Calculated properties

Compound, Symmetry, System, Functional, Remark, Result
orthorhombic HfTa₂Zr₃GaBi₂, No. 38, -, DFT-r2SCAN, -, average distance d_avg from Ta to the 12 nearest atoms 3.080 angstrom
δ-Pd₂Al₃, -, "W_Pd defect, 1 in 18", DFT-PBEsol, -, ΔE_sub 3.64 eV
tetragonal Fe₂Pd₃Au(110) slab, No. 123, 5.8 Å film, DFT-PBEsol, -, magnetization M 1.22 μB per atom
trigonal La₃Cu₈Zn, No. 156, "Zn_Cu (q = 0) defect (next to 6 Cu, 5 La and 1 Zn), 36-atom cell, from the pure elements", DFT-HSE06, doubtful: it includes the strain energy of another functional's geometry, formation enthalpy -0.39 eV